Calculated properties

crystal  space group  method  mass density [g/cm³]  decomposition energy (negative if stable) [meV/atom]  atomization energy per atom [eV/atom]  N(EF) [per eV per atom]
In4Se2S3  C2/m  r²SCAN+rVV10  5.70  65  3.46  0.24